Simulation summary

Cs7(CN)Cl6 in P1
functional: r2SCAN
compression modulus: 18 GPa

Mg6CoO8 in Fm-3m
functional: r²SCAN+U
compression modulus: 154 GPa

CeCuSe2 in P21/c
functional: r2SCAN
compression modulus: 64 GPa

WFeSi in Pnma, treated as non-magnetic
functional: r2SCAN
compression modulus: 291 GPa

Nb3Al3C in Fd-3m
functional: r2SCAN
compression modulus: 188 GPa

W2Re3C5 in P-6m2
functional: r2SCAN
compression modulus: 423 GPa

matlockite-type praseodymium oxychloride
functional: r²SCAN+rVV10
compression modulus: 87 GPa

manganese telluride (MnTe) in P4/nmm
functional: r²SCAN+rVV10
compression modulus: 19 GPa
experiment: MnTe (P63/mmc): bulk modulus 54 GPa

ZnMoN2 in P63mc
functional: r2SCAN
compression modulus: 256 GPa

Li5Fe3Zr2Ti2O15 in C2/c
functional: r2SCAN
compression modulus: 101 GPa

CsYSn4S10 in Cm
functional: r²SCAN+rVV10
compression modulus: 21 GPa

Y4InN5 in I4/m
functional: PBEsol
compression modulus: 168 GPa

Li2BeCl4 in I-4
functional: r2SCAN
compression modulus: 20 GPa

SrBiCdFeO6 in Pc
functional: r²SCAN+U
compression modulus: 154 GPa

CaAl2C2 in P-3m1
functional: r2SCAN
compression modulus: 132 GPa

YV2O5 in P21/c
functional: r²SCAN+U
compression modulus: 173 GPa

Cs2Cd3Te4 in Ibam
functional: r²SCAN+rVV10
compression modulus: 20 GPa

Cs2CoO3 in Cmcm
functional: r2SCAN
compression modulus: 36 GPa

Cu3Ti2TaO8 in P2/m
functional: r2SCAN
compression modulus: 128 GPa

TaNb8Ge in R-3m
functional: r2SCAN
compression modulus: 177 GPa

Mn2GaPo in I4/mmm
functional: r2SCAN
compression modulus: 25 GPa

MgZrV2Ge2 in I4mm
functional: PBEsol
compression modulus: 127 GPa

MgZnGe2As4 in I-4
functional: r²SCAN+rVV10
compression modulus: 66 GPa

Co2Pd5TlAs2 in I4/mmm
functional: r2SCAN
compression modulus: 128 GPa